Calculated properties

TaMnIr2 (space group Pmmm), pressure: 8 GPa
functional: r2SCAN
remark: not the ground state
density of states within about 0.4 eV of the Fermi level: 0.592 states/eV per atom
spin polarisation near the Fermi level: -6.06 %
largest spin moment on one atom: 2.959 μB

Hf8Ru3Pd (space group P4/mmm)
functional: LDA
density of states within about 0.4 eV of the Fermi level: 0.889 states/eV per atom

Fe5Ge2 (space group Ibam), +2% biaxial strain in the (001) plane
functional: PBEsol
density of states within about 0.4 eV of the Fermi level: 0.871 states/eV per atom
spin polarisation near the Fermi level: -24.08 %
largest spin moment on one atom: 2.362 μB
energy relative to the unstrained cell: 6.007 meV/atom
mean in-plane stress, positive in tension: 3.937 GPa

CoIn2 (space group Fddd), at 7.5 GPa
functional: r2SCAN+SOC
density of states within about 0.4 eV of the Fermi level: 0.818 states/eV per atom

YW4Cu3O12 (space group Im-3)
functional: r2SCAN
density of states within about 0.4 eV of the Fermi level: 0.441 states/eV per atom
shear modulus (Hill average): 50.78 GPa
Young's modulus (Hill average): 141.6 GPa
elastic constant C11: 422.3 GPa
elastic constant C12: 121.8 GPa
elastic constant C44: 19.43 GPa

TaMo3Se6Te2 (space group Cm), under uniaxial strain of -1% in the [100] direction
functional: rev-vdW-DF2
density of states within about 0.4 eV of the Fermi level: 0.371 states/eV per atom

BaAu2 (space group Cmmm)
functional: HSE06
density of states within about 0.4 eV of the Fermi level: 0.324 states/eV per atom
shear modulus (Hill average): 19.12 GPa
Young's modulus (Hill average): 50.40 GPa
Poisson's ratio (Hill average): 0.318
longitudinal speed of sound in a polycrystal: 2.651 km/s
transverse speed of sound in a polycrystal: 1.369 km/s

Sc3IrRhPb (space group I4/mmm), I4/mmm-ordered, unlike-pair fraction 100%
functional: LAK
density of states within about 0.4 eV of the Fermi level: 0.494 states/eV per atom

Al8N2P4SbAs (space group Amm2), under uniaxial strain of -1.5% in the [001] direction
functional: r2SCAN
density of states within about 0.4 eV of the Fermi level: 0.039 states/eV per atom
energy relative to the unstrained cell: 1.051 meV/atom
uniaxial stress, positive in tension: -1.182 GPa

TiZrV2Se8 (space group P2/m), pressure: 1 GPa
functional: rev-vdW-DF2
density of states within about 0.4 eV of the Fermi level: 0.554 states/eV per atom
spin polarisation near the Fermi level: 39.21 %
largest spin moment on one atom: 1.102 μB

Ge5Si3C6 (space group Cm), biaxially strained by +2% in the (001) plane
functional: SCAN+rVV10
density of states within about 0.4 eV of the Fermi level: 0.069 states/eV per atom

Mo2Re2S3Te5 (space group P3m1)
functional: vdW-DF-cx
density of states within about 0.4 eV of the Fermi level: 0.486 states/eV per atom
spin polarisation near the Fermi level: 3.55 %
largest spin moment on one atom: 0.197 μB

Na3Tl3Ga2N6 (space group P-6)
functional: PBEsol
density of states within about 0.4 eV of the Fermi level: 0.555 states/eV per atom

Pt4AuNi5 (space group P4/mmm), in the ferromagnetic phase
functional: r2SCAN
density of states within about 0.4 eV of the Fermi level: 1.043 states/eV per atom
spin polarisation near the Fermi level: -61.65 %
largest spin moment on one atom: 0.965 μB

americium disulfide (AmS2) (space group P21/m)
functional: PBEsol
remark: not the ground state
density of states within about 0.4 eV of the Fermi level: 1.476 states/eV per atom

WNbSeTe3 (space group P3m1), [1-100], [11-20] shear strain component = +2.25%
functional: LDA
density of states within about 0.4 eV of the Fermi level: 0.492 states/eV per atom

RuCo2CuRh2Al6 (space group Pmm2)
functional: vdW-DF-C09
density of states within about 0.4 eV of the Fermi level: 0.394 states/eV per atom

Ta4CoNi (space group Cccm)
functional: r2SCAN
density of states within about 0.4 eV of the Fermi level: 0.845 states/eV per atom
energy relative to the Cmme order: -3.049 meV/atom

NbW3S7Se (space group P3m1)
functional: rev-vdW-DF2
density of states within about 0.4 eV of the Fermi level: 0.216 states/eV per atom

Pb4GeSi7 (space group P3m1), at 2 GPa
functional: HSE06
remark: doubtful: the cell's symmetry or starting geometry may have kept it from a lower structure
density of states within about 0.4 eV of the Fermi level: 0.323 states/eV per atom

Ti3Au3Zn3Al2Ga (space group P-1), P-1 order with 56% unlike pairs
functional: r2SCAN
density of states within about 0.4 eV of the Fermi level: 0.550 states/eV per atom
energy relative to the P-1 order with 67% unlike pairs: -1.200 meV/atom

HfRhPb (space group Pnma), at the lattice parameters of HfRhGe
functional: PBEsol
density of states within about 0.4 eV of the Fermi level: 0.462 states/eV per atom
shear modulus (Hill average): 69.21 GPa
Young's modulus (Hill average): 192.7 GPa
Poisson's ratio (Hill average): 0.392
longitudinal speed of sound in a polycrystal: 4.817 km/s
transverse speed of sound in a polycrystal: 2.029 km/s

Sc3As2Se (space group P63/mmc), under uniaxial strain of -3% in the [0001] direction
functional: r2SCAN
density of states within about 0.4 eV of the Fermi level: 0.300 states/eV per atom
energy relative to the unstrained cell: 7.944 meV/atom
uniaxial stress, positive in tension: -4.032 GPa

Cr4AgZnTe8 (space group F-43m)
functional: r2SCAN
density of states within about 0.4 eV of the Fermi level: 0.260 states/eV per atom
spin polarisation near the Fermi level: 27.43 %
shear modulus (Hill average): 19.08 GPa
Young's modulus (Hill average): 51.42 GPa
elastic constant C11: 79.78 GPa
elastic constant C12: 44.26 GPa